First-principles data

hexagonal magnesium sulfide MgS in P6₃mc, under an applied pressure of 1.5 GPa by WC => computed energy gap 3.42 eV
tetragonal BaO₃Ti in P4mm, under uniaxial strain of +1% in the [100] direction by DFT-PBE => computed smallest direct gap 2.343 eV [measured: unstrained BaO3Ti (tetragonal, P4mm): smallest direct gap = 3.05 eV (single crystal, 298 K, from k^2 extrapolation, optical absorption edge)]
Cu2ZnPbS4 in I-4 by DFT-PBE => N(E) within ~0.2 eV of E_F 0.358 states/eV per atom
monoclinic silver vanadium oxide Ag₃VO₄ in C2/c, (001) in-plane biaxial strain of +3% by DFT-r2SCAN => orientationally averaged effective hole mass (harmonic average) 1.240 m0, E_strained − E_unstrained 3.903 meV/atom, mean biaxial stress (tension positive) 1.526 GPa